{"compound": "bixbyite In₂O₃", "system": "Hf-F pair (Hf_In–Fᵢ), lowest formation energy configuration for each q", "method": "DFT-HSE06", "remark": "not checked against measurements", "formation energy change ΔE_form of the defect in charge state 0 for a -1.5% hydrostatic change in cell volume [meV]": 80, "formation energy change ΔE_form of the defect in charge state 0 for a +1.5% hydrostatic change in cell volume [meV]": -77, "formation energy relative to the unstrained crystal at -2% biaxial strain in the (001) plane, most stable orientation, defect charge 0 [meV]": 127, "formation energy relative to the unstrained crystal at +2% biaxial strain in the (001) plane, most stable orientation, defect charge 0 [meV]": -93, "strain-induced shift in formation energy for the lowest-energy defect orientation, uniaxial stress along [110], -1% strain, q = 0 [meV]": -4, "strain-induced shift in formation energy for the lowest-energy defect orientation, uniaxial stress along [110], +1% strain, q = 0 [meV]": -40}
{"compound": "zinc-blende SZn", "system": "Ag substitutional on Zn (AgZn), lowest formation energy configuration for each q", "method": "DFT-HSE06", "remark": "not checked against measurements", "change in defect formation energy at -1.5% volumetric strain under hydrostatic deformation, charge state -1, Fermi level at the VBM [meV]": 50, "change in defect formation energy at +1.5% volumetric strain under hydrostatic deformation, charge state -1, Fermi level at the VBM [meV]": -50, "ΔE_f at -2% biaxial strain in the (001) plane, lowest-energy defect orientation, q = -1, E_F = E_VBM [meV]": -11, "ΔE_f at +2% biaxial strain in the (001) plane, lowest-energy defect orientation, q = -1, E_F = E_VBM [meV]": -155, "change in defect formation energy at -1% strain under uniaxial stress along [110] for charge state -1, most favorable orientation, Fermi level at the VBM [meV]": -30, "change in defect formation energy at +1% strain under uniaxial stress along [110] for charge state -1, most favorable orientation, Fermi level at the VBM [meV]": -40}
{"compound": "zinc-blende BN", "system": "Mg-H pair (Mg_B–Hᵢ), lowest formation energy configuration for each q", "method": "DFT-HSE06", "remark": "a charge isn't stable at this strain; not checked against measurements", "change in defect formation energy at -1.5% volumetric strain under hydrostatic deformation, charge state +1, Fermi level at the VBM [meV]": 465, "change in defect formation energy at +1.5% volumetric strain under hydrostatic deformation, charge state +1, Fermi level at the VBM [meV]": -456, "ΔE_f at -2% biaxial strain in the (001) plane, lowest-energy defect orientation, q = +1, E_F = E_VBM [meV]": 1003, "ΔE_f at +2% biaxial strain in the (001) plane, lowest-energy defect orientation, q = +1, E_F = E_VBM [meV]": -833, "change in defect formation energy at -1% strain under uniaxial stress along [110] for charge state +1, most favorable orientation, Fermi level at the VBM [meV]": 272, "change in defect formation energy at +1% strain under uniaxial stress along [110] for charge state +1, most favorable orientation, Fermi level at the VBM [meV]": -236}
{"compound": "baddeleyite-type HfO₂", "system": "Sc-vacancy pair (ScHf–VO), lowest formation energy configuration for each q", "method": "DFT-HSE06", "remark": "not checked against measurements", "change in defect formation energy at -1.5% volumetric strain under hydrostatic deformation, charge state -1, Fermi level at the VBM [meV]": -11, "change in defect formation energy at +1.5% volumetric strain under hydrostatic deformation, charge state -1, Fermi level at the VBM [meV]": 16, "E_form(ε_biax = -2%) − E_form(ε_biax = 0), (001) plane, q = -1, E_F = E_V [meV]": 57, "E_form(ε_biax = +2%) − E_form(ε_biax = 0), (001) plane, q = -1, E_F = E_V [meV]": -81, "ΔE^f (q = -1, E_F = E_v, σ ∥ [100], ε = -1%) [meV]": 40, "ΔE^f (q = -1, E_F = E_v, σ ∥ [100], ε = +1%) [meV]": -43}
{"compound": "AlN", "system": "S-Zn pair (SN–ZnAl), lowest formation energy configuration for each q", "method": "DFT-HSE06", "remark": "not checked against measurements", "formation energy change ΔE_form of the defect in charge state 0 for a -1.5% hydrostatic change in cell volume [meV]": 298, "formation energy change ΔE_form of the defect in charge state 0 for a +1.5% hydrostatic change in cell volume [meV]": -292, "ΔE_form (-2% biaxial strain, (001) plane, q = 0) [meV]": 558, "ΔE_form (+2% biaxial strain, (001) plane, q = 0) [meV]": -561, "strain-induced shift in formation energy for the lowest-energy defect orientation, uniaxial stress along [100], -1% strain, q = 0 [meV]": 94, "strain-induced shift in formation energy for the lowest-energy defect orientation, uniaxial stress along [100], +1% strain, q = 0 [meV]": -109}
{"compound": "tetragonal rutile O₂Sn", "system": "Ga-In pair (GaSn–InSn), lowest formation energy configuration for each q", "method": "DFT-HSE06", "remark": "the pair may not be bound; not checked against measurements", "change in defect formation energy at -1.5% volumetric strain under hydrostatic deformation, charge state -2, Fermi level at the VBM [meV]": 26, "change in defect formation energy at +1.5% volumetric strain under hydrostatic deformation, charge state -2, Fermi level at the VBM [meV]": -32, "E_form(ε_biax = -2%) − E_form(ε_biax = 0), (001) plane, q = -2, E_F = E_V [meV]": 71, "E_form(ε_biax = +2%) − E_form(ε_biax = 0), (001) plane, q = -2, E_F = E_V [meV]": -97, "ΔE^f (q = -2, E_F = E_v, σ ∥ [100], ε = -1%) [meV]": 12, "ΔE^f (q = -2, E_F = E_v, σ ∥ [100], ε = +1%) [meV]": -5}
{"compound": "GaN", "system": "Be-Zn pair (BeGa–ZnGa), lowest formation energy configuration for each q", "method": "DFT-HSE06", "remark": "not checked against measurements", "change in defect formation energy at -1.5% volumetric strain under hydrostatic deformation, charge state -1, Fermi level at the VBM [meV]": -85, "change in defect formation energy at +1.5% volumetric strain under hydrostatic deformation, charge state -1, Fermi level at the VBM [meV]": 72, "E_form(ε_biax = -2%) − E_form(ε_biax = 0), (001) plane, q = -1, E_F = E_V [meV]": -309, "E_form(ε_biax = +2%) − E_form(ε_biax = 0), (001) plane, q = -1, E_F = E_V [meV]": 48, "change in defect formation energy at -1% strain under uniaxial stress along [100] for charge state -1, most favorable orientation, Fermi level at the VBM [meV]": -96, "change in defect formation energy at +1% strain under uniaxial stress along [100] for charge state -1, most favorable orientation, Fermi level at the VBM [meV]": -15}
{"compound": "4H-CSi", "system": "Al-O pair (Al_Si–Oᵢ), lowest formation energy configuration for each q", "method": "DFT-HSE06", "remark": "not checked against measurements", "change in defect formation energy at -1.5% volumetric strain under hydrostatic deformation, charge state -1, Fermi level at the VBM [meV]": 302, "change in defect formation energy at +1.5% volumetric strain under hydrostatic deformation, charge state -1, Fermi level at the VBM [meV]": -296, "E_form(ε_biax = -2%) − E_form(ε_biax = 0), (001) plane, q = -1, E_F = E_V [meV]": 881, "E_form(ε_biax = +2%) − E_form(ε_biax = 0), (001) plane, q = -1, E_F = E_V [meV]": -1019, "change in defect formation energy at -1% strain under uniaxial stress along [100] for charge state -1, most favorable orientation, Fermi level at the VBM [meV]": -22, "change in defect formation energy at +1% strain under uniaxial stress along [100] for charge state -1, most favorable orientation, Fermi level at the VBM [meV]": -293}
{"compound": "wurtzite ZnO", "space_group": "P63mc", "system": "N on O's site next to interstitial Li, in its lowest form at each charge", "method": "DFT-HSE06", "remark": "not checked against measurements", "formation energy change ΔE_form of the defect in charge state 0 for a -1.5% hydrostatic change in cell volume [meV]": 79, "formation energy change ΔE_form of the defect in charge state 0 for a +1.5% hydrostatic change in cell volume [meV]": -78, "ΔE_form (-2% biaxial strain, (001) plane, q = 0) [meV]": 102, "ΔE_form (+2% biaxial strain, (001) plane, q = 0) [meV]": -94, "strain-induced shift in formation energy for the lowest-energy defect orientation, uniaxial stress along [100], -1% strain, q = 0 [meV]": 10, "strain-induced shift in formation energy for the lowest-energy defect orientation, uniaxial stress along [100], +1% strain, q = 0 [meV]": -15}
{"compound": "cubic diamond (C)", "system": "Al-Si pair (AlC–SiC), lowest formation energy configuration for each q", "method": "DFT-HSE06", "remark": "the pair may not be bound", "change in defect formation energy at -1.5% volumetric strain under hydrostatic deformation, charge state -1, Fermi level at the VBM [meV]": 858, "change in defect formation energy at +1.5% volumetric strain under hydrostatic deformation, charge state -1, Fermi level at the VBM [meV]": -842, "ΔE_f at -2% biaxial strain in the (001) plane, lowest-energy defect orientation, q = -1, E_F = E_VBM [meV]": 1862, "ΔE_f at +2% biaxial strain in the (001) plane, lowest-energy defect orientation, q = -1, E_F = E_VBM [meV]": -2230, "change in defect formation energy at -1% strain under uniaxial stress along [110] for charge state -1, most favorable orientation, Fermi level at the VBM [meV]": 410, "change in defect formation energy at +1% strain under uniaxial stress along [110] for charge state -1, most favorable orientation, Fermi level at the VBM [meV]": -586}
{"compound": "CdTe", "system": "F-vacancy pair (FTe–VCd), lowest formation energy configuration for each q", "method": "DFT-HSE06", "remark": "not checked against measurements", "change in defect formation energy at -1.5% volumetric strain under hydrostatic deformation, charge state +1, Fermi level at the VBM [meV]": -19, "change in defect formation energy at +1.5% volumetric strain under hydrostatic deformation, charge state +1, Fermi level at the VBM [meV]": -8, "ΔE_f at -2% biaxial strain in the (001) plane, lowest-energy defect orientation, q = +1, E_F = E_VBM [meV]": -138, "ΔE_f at +2% biaxial strain in the (001) plane, lowest-energy defect orientation, q = +1, E_F = E_VBM [meV]": -8, "change in defect formation energy at -1% strain under uniaxial stress along [110] for charge state +1, most favorable orientation, Fermi level at the VBM [meV]": -41, "change in defect formation energy at +1% strain under uniaxial stress along [110] for charge state +1, most favorable orientation, Fermi level at the VBM [meV]": -4}
{"compound": "low quartz (O₂Si)", "system": "P-vacancy pair (PSi–VSi), lowest formation energy configuration for each q", "method": "DFT-HSE06", "remark": "the supercell may bias an open shell's anisotropy; depends on the cell's size; not checked against measurements", "formation energy change ΔE_form of the defect in charge state 0 for a -1.5% hydrostatic change in cell volume [meV]": -54, "formation energy change ΔE_form of the defect in charge state 0 for a +1.5% hydrostatic change in cell volume [meV]": 69, "ΔE_form (-2% biaxial strain, (001) plane, q = 0) [meV]": 43, "strain-induced shift in formation energy for the lowest-energy defect orientation, uniaxial stress along [100], -1% strain, q = 0 [meV]": -71, "strain-induced shift in formation energy for the lowest-energy defect orientation, uniaxial stress along [100], +1% strain, q = 0 [meV]": -36}
{"compound": "MgO", "system": "Ti-vacancy pair (TiMg–VMg), lowest formation energy configuration for each q", "method": "DFT-HSE06", "remark": "the supercell may bias an open shell's anisotropy; not checked against measurements", "change in defect formation energy at -1.5% volumetric strain under hydrostatic deformation, charge state -2, Fermi level at the VBM [meV]": 122, "change in defect formation energy at +1.5% volumetric strain under hydrostatic deformation, charge state -2, Fermi level at the VBM [meV]": -125, "ΔE_f at -2% biaxial strain in the (001) plane, lowest-energy defect orientation, q = -2, E_F = E_VBM [meV]": 50, "ΔE_f at +2% biaxial strain in the (001) plane, lowest-energy defect orientation, q = -2, E_F = E_VBM [meV]": -324, "change in defect formation energy at -1% strain under uniaxial stress along [110] for charge state -2, most favorable orientation, Fermi level at the VBM [meV]": -34, "change in defect formation energy at +1% strain under uniaxial stress along [110] for charge state -2, most favorable orientation, Fermi level at the VBM [meV]": -154}
{"compound": "sinoite (N₂OSi₂)", "system": "Bi substitutional on Si (BiSi), lowest formation energy configuration for each q", "method": "DFT-HSE06", "remark": "not checked against measurements", "change in defect formation energy at -1.5% volumetric strain under hydrostatic deformation, charge state +1, Fermi level at the VBM [meV]": 113, "change in defect formation energy at +1.5% volumetric strain under hydrostatic deformation, charge state +1, Fermi level at the VBM [meV]": -144, "E_form(ε_biax = -2%) − E_form(ε_biax = 0), (001) plane, q = +1, E_F = E_V [meV]": 166, "E_form(ε_biax = +2%) − E_form(ε_biax = 0), (001) plane, q = +1, E_F = E_V [meV]": -413, "ΔE^f (q = +1, E_F = E_v, σ ∥ [100], ε = -1%) [meV]": 54, "ΔE^f (q = +1, E_F = E_v, σ ∥ [100], ε = +1%) [meV]": -65}
{"compound": "InP", "system": "O-Si pair (OP–SiIn), lowest formation energy configuration for each q", "method": "DFT-HSE06", "formation energy change ΔE_form of the defect in charge state 0 for a -1.5% hydrostatic change in cell volume [meV]": -224, "formation energy change ΔE_form of the defect in charge state 0 for a +1.5% hydrostatic change in cell volume [meV]": 207, "formation energy relative to the unstrained crystal at -2% biaxial strain in the (001) plane, most stable orientation, defect charge 0 [meV]": -590, "formation energy relative to the unstrained crystal at +2% biaxial strain in the (001) plane, most stable orientation, defect charge 0 [meV]": 109, "strain-induced shift in formation energy for the lowest-energy defect orientation, uniaxial stress along [110], -1% strain, q = 0 [meV]": -162, "strain-induced shift in formation energy for the lowest-energy defect orientation, uniaxial stress along [110], +1% strain, q = 0 [meV]": -6}
{"compound": "Ge", "system": "C-N pair (CGe–NGe), lowest formation energy configuration for each q", "method": "DFT-HSE06", "change in defect formation energy at -1.5% volumetric strain under hydrostatic deformation, charge state -1, Fermi level at the VBM [meV]": -266, "ΔE_f at -2% biaxial strain in the (001) plane, lowest-energy defect orientation, q = -1, E_F = E_VBM [meV]": -598, "change in defect formation energy at -1% strain under uniaxial stress along [110] for charge state -1, most favorable orientation, Fermi level at the VBM [meV]": -273, "change in defect formation energy at +1% strain under uniaxial stress along [110] for charge state -1, most favorable orientation, Fermi level at the VBM [meV]": -30}